Simulation summary

Calculations on T2-Ta5SiB2 with DFT (r2SCAN) yield a net magnetic moment μ of 0.0 μB per atom.
Calculations on cubic AlP (100) on top of cubic MgSe (100) with r²SCAN+rVV10 with HSE06 band edges yield a hole barrier from AlP into MgSe of 0.819 eV and an electron barrier from MgSe into AlP of 0.548 eV.
Calculations on SiGe (110) covered by Ni3Si with DFT (r2SCAN) yield a specific interfacial energy of 0.958 J/m^2.
Calculations on PbTiO3/NaTa0.25Sb0.75O3, strained to LSAT (001) with a dielectric-dependent hybrid + SOC (remark: this method failed a lab check: barrier for electrons) yield an electron barrier from PbTiO3 into NaTa0.25Sb0.75O3 of 0.169 eV.
Calculations on In0.25Ga0.75As0.3125P0.6875/In0.375Al0.5Ga0.125As0.25P0.75, strained to GaAs (001) with HSE06 + SOC yield an electron barrier from In0.25Ga0.75As0.3125P0.6875 into In0.375Al0.5Ga0.125As0.25P0.75 of 0.0744 eV, a hole barrier from In0.25Ga0.75As0.3125P0.6875 into In0.375Al0.5Ga0.125As0.25P0.75 of 0.307 eV, a calculated energy gap of In0.25Ga0.75As0.3125P0.6875 of 1.71 eV and a calculated energy gap of In0.375Al0.5Ga0.125As0.25P0.75 of 2.09 eV.
Calculations on Si/Si0.1875Ge0.71875Sn0.09375, strained to Ge0.99Sn0.01 (001) with HSE06 + SOC yield an electron barrier from Si into Si0.1875Ge0.71875Sn0.09375 of 0.786 eV, a hole barrier from Si into Si0.1875Ge0.71875Sn0.09375 of -0.519 eV, a calculated energy gap of Si of 0.442 eV and a calculated energy gap of Si0.1875Ge0.71875Sn0.09375 of 0.709 eV.
Calculations on La in Cu at 550 K with DFT (r2SCAN) yield a ΔG_seg (bulk → GB) of -1.92 eV, an E_seg,min of -2.42 eV and a solute-induced volume change ΔV per solute atom of 22.4 Å³.
Calculations on cubic Na2Se (111) on P-AuBr (001) with r²SCAN+rVV10 yield a work of separation of 0.250 J/m^2, a smallest cross-interface atomic separation of 3.07 angstrom and an interface dipole Δ of -0.506 eV.
Calculations on cubic BeS (110) on TiO2 (100) (P4_2/mnm) with r²SCAN+rVV10 yield a work of separation of 0.324 J/m^2, a smallest cross-interface atomic separation of 1.59 angstrom and an interface dipole Δ of 0.302 eV.
With r²SCAN+rVV10 with HSE06 band edges, we obtain for cubic KCl (100) on top of zinc-blende ZnTe (100) a hole barrier from KCl into ZnTe of -3.28 eV and an electron barrier from ZnTe into KCl of 1.28 eV.
With a fit to the RPA's screening (on r²SCAN's bands), we obtain for TeO3 (R-3c) a screening parameter μ of 1.44 Å⁻¹.
Calculations on γ′-Cu3Al (100) on α-B6O (10-11) with r²SCAN+rVV10 (remark: this method failed a lab check: work of separation) yield a work of separation of 3.16 J/m^2.
With r²SCAN+rVV10 with HSE06 band edges, we obtain for the α-Ga (100)/hexagonal BN (0001) contact, coincidence cell 2 (remark: this method failed a lab check: a barrier's change between two metals on one substrate) a barrier height ΦBn of 2.80 eV and a barrier height ΦBp of 2.72 eV.
Calculations on cubic Ta3Al2C (100) on tetragonal AgYTe2 (001) with r²SCAN+rVV10 yield a smallest cross-interface atomic separation of 2.40 angstrom and an interface dipole Δ of -0.0531 eV.
Calculations on rock-salt KF (100) on cubic PbSe (100) with r²SCAN+rVV10 yield a work of separation of 0.267 J/m^2, a smallest cross-interface atomic separation of 2.73 angstrom and an interface dipole Δ of -1.15 eV.
With r²SCAN+rVV10 with HSE06 band edges, we obtain for P63mc BeO(11-20) on P63mc CdSe(10-10) a hole barrier from BeO into CdSe of -2.71 eV and an electron barrier from CdSe into BeO of 5.43 eV.